Simulation summary

Crystal; Symmetry; Functional; Mean AM spin splitting at the HSE06 level [eV]
BiFe2SbO6; Cmc21; HSE; 0.062